DFT results

Task: estimate the r²SCAN result for Ge3SnZr2O9 (space group Cmmm) (at 12 GPa).
Answer: electron effective mass m* 0.40 m₀